DFT results

optB88-vdW gives Mg3Cu5S7Se (P3m1) a calculated band-gap energy of 0.00 eV.
When TiO2 (P42/mnm) is measured, the highest zone-centre phonon is 826 cm⁻¹ (rutile, single crystal, B2g mode). DFT (LDA) gives rutile (TiO2) (remark: without LO-TO splitting) an ω_max(Γ) of 816 cm-1.
DFT-PBEsol predicts that Mg1 Te3 Zn2 (P6_3mc) (lattice parameters set to CdZn2Te3 values) has a ⟨dNN⟩ of 2.661 Å and a mean distance between the magnesium site and the 4 closest atoms of 2.756 Å.
DFT-PBEsol predicts that O9 Sn1 Sr3 Zr2 (P4/mmm) (lattice parameters set to Sr3Ti2SnO9 values) has a ⟨dNN⟩ of 2.133 Å and a mean distance between the zirconium site and the 6 closest atoms of 1.983 Å.
HSE06@PBE predicts that a sheet of Ga1 In2 Te3 has a calculated direct gap Eg,dir of 2.255 eV.
PET-MAD-S 1.6 (machine-learned potential) gives ordered Sn0.5Si0.5C (P-4m2) (ε_[100] = -0.8%, uniaxial) an E_strain of 0.932 meV atom⁻¹ and a uniaxial stress (+ tensile, − compressive) of -2.813 GPa.
MACE-MPA-0 (machine-learned potential) predicts that Ag2 Ge1 O3 (Cmc2_1) has a B0 of 60 GPa.
DFT-PBE gives ZnIn2SnO6 (P-6m2) (at 15 GPa) a volume of 12.1 Å³/atom.